{"compound": "ScAsSe", "space_group": "Pnma", "system": "(001) surface, 9.0 Å film", "method": "PBEsol", "VBM depth below vacuum [eV]": 4.53}
{"compound": "TeSe2", "system": "2D slab", "method": "N12", "VBM depth below vacuum [eV]": 5.04}
{"compound": "Ga2AlAs3", "space_group": "Cc", "system": "(010) surface, 10.4 Å film", "method": "r2SCAN", "VBM depth below vacuum [eV]": 5.30}
{"compound": "YSiTe3", "system": "sheet", "method": "PBEsol", "VBM depth below vacuum [eV]": 5.58}
{"compound": "Ca2CdAsBi", "space_group": "Cmc21, orthorhombic", "system": "(100) slab, 4.5-Å-thick slab", "method": "PBEsol", "VBM depth below vacuum [eV]": 3.83}
{"compound": "ScOI", "space_group": "C2/m, monoclinic", "system": "2D slab, 1 layer thick", "method": "HSE06+D3", "VBM depth below vacuum [eV]": 6.36}
{"compound": "NaSrBi intermetallic", "system": "thin (10-10)-oriented layer, film thickness ~7 Å, plane indexed on the ordered lattice, Ca replacing the outermost Sr atoms", "method": "EV93", "VBM depth below vacuum [eV]": 3.16}
{"compound": "LaAuS2", "space_group": "C2/m", "system": "(010) surface, 6.9 Å film", "method": "HSE06", "VBM depth below vacuum [eV]": 5.35}
{"compound": "HoOF", "space_group": "R-3m", "system": "(10-11) surface, 9.7 Å film", "method": "HSE06", "VBM depth below vacuum [eV]": 6.26}
{"compound": "magnesium mercury zinc telluride Mg2HgZn2Te5", "space_group": "Imm2, orthorhombic", "system": "(100) slab, 6.7-Å-thick slab", "method": "HSE06", "VBM depth below vacuum [eV]": 5.82}
{"compound": "Mo2SSeTe2", "system": "neutral Te vacancy (site 2 of 2) in a sheet, 36-atom cell", "method": "PBEsol", "remark": "doubtful", "VBM depth below vacuum [eV]": 5.25}
{"compound": "potassium copper telluride KCuTe", "space_group": "P-6m2, hexagonal", "system": "(11-20) slab, 19.7-Å-thick slab", "method": "HLE16", "VBM depth below vacuum [eV]": 4.70}
{"compound": "potassium thallium bromide K2TlBr3", "space_group": "Immm, orthorhombic", "system": "(100) slab, 9.3-Å-thick slab", "method": "HSE06", "VBM depth below vacuum [eV]": 5.71}
{"compound": "copper molybdenum oxide CuMoO4", "space_group": "Cmcm, orthorhombic", "system": "(110) slab, 9.6-Å-thick slab", "method": "r2SCAN", "remark": "doubtful: the cells may be in different spin or electronic states, so their differences needn't come from the stated change", "VBM depth below vacuum [eV]": 5.37}
{"compound": "zirconium molybdenum selenide ZrMoSe4", "space_group": "Cm, monoclinic", "system": "2D slab, 1 layer thick", "method": "r2SCAN", "VBM depth below vacuum [eV]": 6.01}
{"compound": "Cu2SiSe3", "space_group": "Cc, monoclinic", "system": "(010) slab, 17.4-Å-thick slab", "method": "PBEsol+U", "VBM depth below vacuum [eV]": 5.32}
{"compound": "lead tin telluride PbSnTe2", "space_group": "Amm2, orthorhombic", "system": "2D slab, 2L", "method": "rSCAN", "remark": "doubtful", "VBM depth below vacuum [eV]": 3.89}
{"compound": "clinopyroxene SrCoGe2O6", "system": "(001) slab, 7.9-Å-thick slab", "method": "r2SCAN", "VBM depth below vacuum [eV]": 4.98}
{"compound": "palladium selenide Pd2Se3", "system": "2D slab", "method": "LDA", "VBM depth below vacuum [eV]": 5.00}
{"compound": "rubidium beryllium chloride RbBeCl3", "space_group": "Cmc21, orthorhombic", "system": "(010) slab, 6.9-Å-thick slab", "method": "WC", "VBM depth below vacuum [eV]": 6.63}
{"compound": "TiSn4S5Se5", "system": "V_Se⁰ center (site 1 of 5) in a sheet, cell size N_atoms = 30", "method": "HSE06", "VBM depth below vacuum [eV]": 5.99}
{"compound": "RbAgH2Br4", "space_group": "I222, orthorhombic", "system": "(100) slab, 9.2-Å-thick slab", "method": "HLE16", "VBM depth below vacuum [eV]": 7.12}
{"compound": "BiSb5SeTe8", "space_group": "Cm", "system": "sheet, 2 layers", "method": "rVV10", "remark": "doubtful", "VBM depth below vacuum [eV]": 4.98}
{"compound": "Rb2ZrCl2I4", "space_group": "C2/m, monoclinic", "system": "(001) slab, 12.8-Å-thick slab", "method": "r2SCAN+rVV10", "VBM depth below vacuum [eV]": 5.84}